First-principles data

Calculations on a Zn atom (bonded to 4 O at 1.95 to 2.01 Å) in amorphous InGaZnO_x (In/Ga/Zn molar ratio 4/2/3) (non-defective cell, melt-quench realization 1) with r²SCAN with semicore states (remark: such values missed their lab check; a learned potential made the glass) yield a ⁶⁷Zn quadrupolar coupling constant C_Q of 9.6 MHz.
With LAK on r²SCAN geometries, we obtain for a Zn atom (bonded to 4 O; 3.25 Å from the defect) at interstitial H (charge -1; as H on metal; nearest metals Zn at 1.6 Å, Zn at 1.7 Å, Zn at 2.4 Å, Zn at 2.6 Å and Zn at 3.1 Å) in a-InZnO (In:Zn = 1:5) (remark: such values missed their lab check; a learned potential made the glass; usually not the lowest form at this charge) a ⁶⁷Zn quadrupolar coupling constant C_Q of 16.8 MHz.
Calculations on a Zn atom (bonded to 4 O at 1.90 to 2.01 Å) in amorphous In-Ga-Zn oxide (In:Ga:Zn = 1:1:4) (defect-free, quenched sample 4) with HSE06 on r²SCAN geometries (remark: such values missed their lab check; a learned potential made the glass) yield a ⁶⁷Zn quadrupolar coupling constant C_Q of -21.0 MHz.
With HSE06 on r²SCAN geometries, we obtain for a Zn atom (bonded to 4 O; 2.81 Å from the defect) at interstitial H (charge +1; as a hydroxyl; nearest metals Zn at 2.5 Å, Zn at 2.7 Å, Zn at 2.8 Å, Ga at 2.8 Å and Ga at 3.1 Å) in a-GaZnO (Ga:Zn = 1:2) (remark: such values missed their lab check; a learned potential made the glass; includes a lasting rearrangement of the glass) a ⁶⁷Zn quadrupolar coupling constant C_Q of -27.5 MHz.
With HSE06 on r²SCAN geometries, we obtain for a Zn atom (bonded to 4 O and 1 H; to 5 O without the defect; 1.90 Å from the defect) at an O vacancy holding one H (charge +1; as H on metal; the missing O was bonded to 2 In and 2 Zn; nearest metals Zn at 2.0 Å, In at 2.3 Å, Zn at 2.4 Å, In at 2.5 Å and Zn at 2.9 Å) in amorphous InGaZnO_x (In/Ga/Zn molar ratio 5/1/6) (remark: such values missed their lab check; a learned potential made the glass) a ⁶⁷Zn quadrupolar coupling constant C_Q of 21.9 MHz.
With HSE06 on r²SCAN geometries, we obtain for a Zn atom (bonded to 3 O and 1 H; to 4 O without the defect; 1.98 Å from the defect) at an O vacancy holding two H (charge +2; as one H on metal and a hydroxyl; the missing O was bonded to 1 In and 3 Zn; nearest metals Zn at 2.0 Å, Zn at 2.0 Å, In at 2.1 Å, Zn at 2.4 Å and Zn at 3.6 Å) in amorphous In-Ga-Zn oxide (In:Ga:Zn = 1:1:2) (remark: such values missed their lab check; a learned potential made the glass) a ⁶⁷Zn quadrupolar coupling constant C_Q of 38.8 MHz.
Calculations on a Zn atom (bonded to 4 O at 1.90 to 2.08 Å) in a-InGaZnO4 (cooling rate 3 K/ps) (non-defective cell, melt-quench realization 7) with HSE06 on r²SCAN geometries (remark: such values missed their lab check; a learned potential made the glass) yield a ⁶⁷Zn quadrupolar coupling constant C_Q of -24.8 MHz.
With LAK on r²SCAN geometries, we obtain for a Zn atom (bonded to 3 O; to 4 O without the defect; 3.90 Å from the defect) at an O vacancy (charge 0; the missing O was bonded to 4 Zn; nearest metals Zn at 1.5 Å, Zn at 1.6 Å, Zn at 2.3 Å, Zn at 2.4 Å and Zn at 3.6 Å) in a-GaZnO (Ga:Zn = 1:5) (remark: such values missed their lab check; a learned potential made the glass) a ⁶⁷Zn quadrupolar coupling constant C_Q of 46.0 MHz.
With DFT-r2SCAN, we obtain for a Zn atom (neighbours O at 1.91, 2.02, 2.02 and 2.08 Å; nearest metal In at 3.10 Å; 2.41 Å from the defect) at interstitial H (charge +1; as a hydroxyl; nearest metals Zn at 2.4 Å, In at 2.6 Å, Zn at 2.6 Å, Ga at 2.7 Å and In at 2.8 Å) in amorphous InGaZnO_x (In/Ga/Zn molar ratio 2/1/1) (remark: such values missed their lab check; a learned potential made the glass; includes a lasting rearrangement of the glass) a ⁶⁷Zn quadrupolar coupling constant C_Q of 21.7 MHz and a quadrupolar asymmetry of 0.54.
With HSE06 on r²SCAN geometries, we obtain for a Zn atom (bonded to 3 O; 3.06 Å from the defect) at an O vacancy holding two H (charge 0; as two H on metals; the missing O was bonded to 2 In and 1 Zn; nearest metals In at 2.1 Å, In at 2.1 Å, Zn at 2.2 Å, In at 3.2 Å and Zn at 3.2 Å) in amorphous InGaZnO_x (In/Ga/Zn molar ratio 5/1/3) (remark: such values missed their lab check; a learned potential made the glass) a ⁶⁷Zn quadrupolar coupling constant C_Q of 57.5 MHz.
With r²SCAN with semicore states, we obtain for a Zn atom (bonded to 4 O at 1.90 to 2.12 Å) in amorphous In-Ga-Zn oxide (In:Ga:Zn = 2:1:2) (defect-free, quenched sample 4) (remark: such values missed their lab check; a learned potential made the glass) a ⁶⁷Zn quadrupolar coupling constant C_Q of 22.4 MHz.
Calculations on a Zn atom (bonded to 4 O at 1.90 to 2.02 Å) in amorphous InGaZnO_x (In/Ga/Zn molar ratio 3/1/2) (non-defective cell, melt-quench realization 6) with HSE06 on r²SCAN geometries (remark: such values missed their lab check; a learned potential made the glass) yield a ⁶⁷Zn quadrupolar coupling constant C_Q of -20.8 MHz.
With HSE06 on r²SCAN geometries, we obtain for a Zn atom (bonded to 4 O; 3.34 Å from the defect) at an O vacancy (charge +2; the missing O was bonded to 1 In and 3 Zn; nearest metals Zn at 2.0 Å, Zn at 2.3 Å, In at 2.6 Å, Zn at 2.7 Å and Zn at 3.3 Å) in amorphous In-Zn oxide (In:Zn = 1:3) (remark: such values missed their lab check; a learned potential made the glass; the sign means little, as η is near 1) a ⁶⁷Zn quadrupolar coupling constant C_Q of -25.8 MHz.
Calculations on a Zn atom (bonded to 4 O; 3.07 Å from the defect) at interstitial H (charge -1; as H on metal; nearest metals Zn at 1.7 Å, Zn at 1.7 Å, Zn at 2.4 Å, Zn at 3.1 Å and In at 3.1 Å) in amorphous InGaZnO_x (In/Ga/Zn molar ratio 1/3/2) with LAK on r²SCAN geometries (remark: such values missed their lab check; a learned potential made the glass; usually not the lowest form at this charge) yield a ⁶⁷Zn quadrupolar coupling constant C_Q of 20.5 MHz.
With HSE06 on r²SCAN geometries, we obtain for a Zn atom (bonded to 4 O and 1 H; to 4 O without the defect; 1.72 Å from the defect) at an O vacancy holding two H (charge 0; as two H on metals; the missing O was bonded to 2 In and 2 Zn; nearest metals Zn at 1.9 Å, In at 2.1 Å, In at 2.2 Å, Zn at 3.0 Å and Zn at 3.3 Å) in a-InZnO (In:Zn = 1:2) (remark: such values missed their lab check; a learned potential made the glass) a ⁶⁷Zn quadrupolar coupling constant C_Q of -17.3 MHz.
With DFT-r2SCAN, we obtain for a Zn atom (bonded to 4 O; 2.95 Å from the defect) at interstitial H (charge -1; as H on metal; nearest metals In at 1.9 Å, In at 2.3 Å, Zn at 2.6 Å, Zn at 2.9 Å and In at 3.2 Å) in a-InZnO (In:Zn = 5:1) (remark: such values missed their lab check; a learned potential made the glass; usually not the lowest form at this charge) a ⁶⁷Zn quadrupolar coupling constant C_Q of 25.4 MHz and a quadrupolar asymmetry of 0.78.